Computed values

the (100) Ti$_5$Te surface (Cmmm, #65) (6.0 Å thick layer) was studied in HSE03 (remark: doubtful: it includes the strain energy of another functional's geometry), where its surface energy γ equals 1.6 J m-2.

Within DFT-PBEsol, a neutral Pt vacancy (7-fold site) in La3Pt7Ag2 (C2/m) (36-atom cell) is found to have an electronic density of states near the Fermi level (within about 0.4 eV) of 0.552 states/eV per atom.

Within GAM, PrAuAl (Pnma) is found to have a maximum site-projected spin moment of 2.313 μB.

Within r2SCAN+SOC, the (101) ScTi$_2$Ga$_4$ surface (I4/mmm, #139) (16.6 Å thick layer) (remark: doubtful: it includes the strain energy of another functional's geometry) is found to have a surface energy γ of 1.5 J m-2.

the (001) perovskite SrIrO$_3$ surface (Pnma, #62) (11.0 Å thick layer) was studied in DFT (r2SCAN), where its mean nearest-neighbor separation equals 2.019 Å, its slab thickness between the outermost nuclei equals 11.00 Å and its shortest interatomic distance equals 1.783 Å.

Within hybrid DFT (HSE06), a Ni-on-Fe substitution (Ni$_\text{Fe}$) (next to 8 Fe) in Fe$_5$Al (C2/m, #12) (1 of 20 replaced) is found to have an electronic density of states near the Fermi level (within about 0.4 eV) of 0.322 states/eV per atom, a spin polarisation near the Fermi level of -25.48 %, a total magnetic moment per cell of 54.08 μB and a maximum site-projected spin moment of 3.107 μB.

Within DFT (LDA), potassium hexachloromanganate(IV) (Fm-3m, #225) is found to have a net magnetization of 0.3 μB per atom.

Within hybrid DFT (HSE06), a vanadium-on-Ge substitution in stannite CZGeS (1 of 4 replaced) (remark: doubtful) is found to have a calculated maximum bandgap in the neighbourhood of the Fermi energy of 0.933 eV. As measured, undoped Cu2ZnGeS4 (stannite, I-42m) has a band gap of 2.25 eV (300 K, direct).

Ga substituting for Ni (site 2 of 3) in Ba6Ni5O15 (R32) (1 in 5) was studied in DFT-PBEsol, where its energy of substitution equals -3.0 eV.

Al$_3$In$_3$Ga$_2$P$_2$As$_6$ (Cm, #8) was studied in DFT (r2SCAN), where its E$_{form}$ equals -0.5 eV atom⁻¹.

Within WC, CuAu$_3$Li$_{16}$ (I4/m, #87) is found to have an electronic density of states near the Fermi level (within about 0.4 eV) of 0.357 states/eV per atom.

La$_5$GaSe$_4$ (I4/m, #87) was studied in DFT (r2SCAN), where its volume equals 29 Å3/atom.